Compound & Symmetry & Functional & Result & lab value \\
\hline
tetragonal BaSrCa2Zn & P4/mmm & r²SCAN & ε_2 at 3 eV excluding the intraband (Drude) term 3.3; ε_2 at 5 eV excluding the intraband (Drude) term 2.8 & - \\
rhombohedral ordered LiMg0.5Zn0.5F3 & R3 & r²SCAN & electron effective mass m* 0.63 m_0 & - \\
tetragonal Zn8Al & I4/mmm & r²SCAN & average Bader volume per Zn atom 14.8 Å3; average Bader volume per Al atom 12.5 Å3 & - \\
rhombohedral CuCo2FeCr8S16 & R3m & r²SCAN & VB effective density of states at 300 K 2.4e+19 cm⁻³; valence-band separation E_v1 − E_v2 within the VBM spin channel 0.00 eV; ΔE to VB top of opposite spin 0.12 eV & - \\
PtSO4 & C2/c & r²SCAN & computed band-gap energy 2.24 eV & - \\
monoclinic Rb2CdP2Se6 & P2_1/c & HSE06 & computed minimum direct band gap 2.96 eV; computed band gap in the presence of spin-orbit coupling 2.82 eV & optical gap = 2.66 eV (monoclinic, single crystal, single-crystal transmission), band gap = 2.58 eV (monoclinic) \\
orthorhombic La2Co2Ga & Immm & r²SCAN & rigidity modulus 14.4 GPa; Young's modulus of elasticity 39.9 GPa; Poisson ratio 0.38; ρ 7.39 g cm⁻³; modulus of hydrostatic compression 55.5 GPa; universal anisotropy index A^U 2.6 & - \\
orthorhombic Ti3Pt3Zn2 & Immm & r²SCAN & single-crystal elastic constant C11 319 GPa; single-crystal elastic constant C12 120 GPa; single-crystal elastic constant C13 148 GPa; single-crystal elastic constant C22 258 GPa; single-crystal elastic constant C23 155 GPa; single-crystal elastic constant C33 212 GPa & - \\
monoclinic Na2Pb2OsO6 & C2/m & r²SCAN & computed energy gap E_g in the insulating spin channel 0.93 eV & - \\
tetragonal Pt5GeSb & P4/mmm & r²SCAN & mean atomic volume 16.9 Å³ per atom & - \\
monoclinic C14H12ClCoN11 & P2_1 & r2SCAN+rVV10 & magnetization M 0.00 μB/atom & - \\
HfNiRhZn & F-43m & r²SCAN & PDOS(E_F) of hafnium 5d orbitals per eV per atom of Hf 0.65; PDOS(E_F) of nickel 3d orbitals per eV per atom of Ni 0.73; PDOS(E_F) of rhodium 4d orbitals per eV per atom of Rh 0.52; PDOS(E_F) of zinc 3d orbitals per eV per atom of Zn 0.011 & - \\